EuOs4Si4 in I4/mmm
functional: r2SCAN
bulk modulus B0: 197 GPa

HgCo2O4 in Fd-3m, no. 227, no spin
functional: r2SCAN
bulk modulus B0: 205 GPa

VOF in P4_2/m, no. 84
functional: PBE
bulk modulus B0: 144 GPa

GdRh5H3 in P31m, no. 157
functional: r2SCAN
bulk modulus B0: 168 GPa

BiRhO3 in Pnma, no. 62
functional: r²SCAN+rVV10
bulk modulus B0: 200 GPa

CaLaAlO4 in I4mm
functional: r2SCAN
bulk modulus B0: 169 GPa

In2Ti3TeO12 in Cmm2, no. 35
functional: r2SCAN
bulk modulus B0: 199 GPa

Cs2TeOF4 in Cmcm, no. 63
functional: r2SCAN
bulk modulus B0: 21 GPa